formula  space group  system  method  remark  result
monoclinic HfO2  -  tantalum interstitial defect, total spin moment of 0 μB in the +1 charge state and 1 μB in the 0 charge state  DD-r2SCAN + one-dimensional multiphonon theory with HSE06 coupling  a lower electronic state was found; the carrier changes its orbital on the way; from an extrapolated curve; near or past the s-wave limit, so it only shows fast capture; such values missed their lab check badly, and real capture can be far faster  direct nonradiative multiphonon electron capture cross section at T = 300 K, initial charge state +1 3.4e-13 cm²
GaN  -  substitutional calcium impurity at the gallium site adjacent to the nitrogen vacancy, total spin moment of 1 μB in the +1 charge state and 0 μB in the 0 charge state  r2SCAN + one-dimensional multiphonon theory with HSE06 coupling  from an extrapolated curve; such values missed their lab check badly, and real capture can be far faster  direct multiphonon-emission cross section for valence-band hole capture at 300 K, q = 0 2.1e-15 cm²
4H-SiC  P63mc  W on Si's site, on the quasi-cubic site of Si, net spin 1 μB at charge +1 and 2 μB at charge 0  HSE06 + one-dimensional multiphonon theory  from an extrapolated curve; other routes probably dominate; such values missed their lab check badly, and real capture can be far faster  direct multiphonon-emission cross section for valence-band hole capture at 300 K, q = 0 5.5e-24 cm²; direct multiphonon-emission cross section for valence-band hole capture at 150 K, q = 0 3e-24 cm²; direct multiphonon-emission cross section for valence-band hole capture at 450 K, q = 0 1.7e-23 cm²; Cp (300 K, direct multiphonon capture, defect charge q = 0 before capture) 5e-17 cm³/s; activation energy of the hole capture cross section near 300 K for charge state 0 0.05 eV
InGaZnO4  P2/m, No. 10  substitutional iron impurity at the gallium site, no cation disorder, net spin moment per supercell 4 μB in charge state +1 and 5 μB in charge state 0  DD-r2SCAN + one-dimensional multiphonon theory with HSE06 coupling  other routes probably dominate; such values missed their lab check badly, and real capture can be far faster  direct multiphonon-emission cross section for valence-band hole capture at 300 K, q = 0 1e-16 cm²
β-Si3N4  -  substitutional selenium impurity at the nitrogen site, 3-fold Si-coordinated N site, mean distance 1.73 Å, total magnetic moment 1 μB for q = 0 and 0 μB for q = -1  r2SCAN + one-dimensional multiphonon theory with HSE06 coupling  one charge is never the lowest (negative U); such values missed their lab check badly, and real capture can be far faster  direct nonradiative multiphonon electron capture cross section at T = 300 K, initial charge state 0 3.7e-16 cm²